First-principles data

| Crystal | Case | Functional | Remark | Result |
|---|---|---|---|---|
| amorphous Al2O3 between W(110) electrodes with 6.2 more O per nm² | O atom (bonded to 2 Al at 1.84 to 1.88 Å and 2 W at 2.14 to 2.23 Å; 2.8 Å from the defect's centre; 1.7 Å into the amorphous Al2O3 from the electrode's outer plane) at H on O's site (1.5 Å into the amorphous Al2O3 from the electrode's outer plane) in a stack | r2SCAN ΔSCF | atoms' shifts narrowly missed their lab check; one small model of the interface; the stack has a lower, rebuilt form; includes a wider rearrangement of the stack; atoms move off their sites; the oxide's binding energies are probably too high | core-level O 1s binding energy (from the Fermi level, calibrated to one measured line) 531.47 eV |
| P42/nmc Hf0.5Zr0.5O2 with 3.12% of the anion sites occupied by N and 3.12% by F | stress-free, one quasi-random Hf16Zr16O60N2F2 cell | HSE06 | the same calculation in r2SCAN+rVV10 missed its lab check; the tetragonal cell is distorted, and is tetragonal only on average | mean static permittivity (at fixed strain) 38.6; lowest principal static permittivity (at fixed strain) 19.4; middle principal static permittivity (at fixed strain) 39.0; highest principal static permittivity (at fixed strain) 57.3 |
| amorphous Ga-Zn oxide (Ga:Zn = 1:1) | O atom (bonded to 2 Ga and 1 Zn; 2.55 Å from the defect) at interstitial H (charge +1; as a hydroxyl; nearest metals Zn at 2.3 Å, Zn at 2.4 Å, Zn at 2.4 Å, Zn at 2.6 Å and Ga at 3.6 Å) | HSE06 on r2SCAN geometries | such values missed their lab check; a learned potential made the glass | quadrupole coupling C_Q of ¹⁷O 5.42 MHz |
| the gas-phase ligand exchange WH(O)2Cl + SiH4 → WH2(O)2 + SiH3Cl | - | ωB97X-D3(BJ) | - | W-Cl distance (reacting bond in the first reactant) 2.26 Å; W-Cl Mayer bond order (reacting bond in the first reactant) 1.08; Hirshfeld charge on the W in the first reactant 0.77 e; Si-H distance (reacting bond in the second reactant) 1.48 Å; Si-H Mayer bond order (reacting bond in the second reactant) 0.96; Hirshfeld charge on the Si in the second reactant 0.29 e |
| SiGe (F-43m) with 6.25% of the Si atoms replaced by Mn (1.5×10²¹ cm⁻³) | ordered alloy, periodic array of neutral dopants, at the undoped r2SCAN lattice, no spin-orbit coupling | TASK on r2SCAN geometries | not checked against measurements; its carriers are neither clearly free nor bound | energy of the conduction valley at L relative to the band edge (undoped host) 0.541 eV |
| reaction Co(CO)3(NO)* → Co(CO)3* + NO* on the Co/Si termination of CoSi(100) precovered by N(CH3)2 at 2.6 per nm² | 1.17 nm² cell | r2SCAN+rVV10//rev-vdW-DF2 | the same calculation in rev-vdW-DF2 missed its lab check on clean surfaces' barriers; the layer rearranges into a higher form than its reference, and a lower one may exist; no saddle, as the path falls straight to the products; the slab's lower magnetic state isn't used | energy of the proposed path's top relative to the gas-phase reactant -2.45 eV |
| P42/nmc-phase Hf0.75Zr0.25O2 with 6.25% O-site vacancies left uncompensated | stress-free, one quasi-random Hf24Zr8O60 cell | PBEsol | the same calculation in r2SCAN+rVV10 missed its lab check; the tetragonal cell has distorted in this method | energy relative to the polar Pca21 phase 46.3 meV per formula unit |
| surface reaction Pt(CH3)_ads → Pt(CH2)_ads + H_ads on single-crystal Pt(111) | - | RPBE//rev-vdW-DF2 | this method puts whole depositions too far uphill | reaction energy (each species adsorbed separately) 0.33 eV |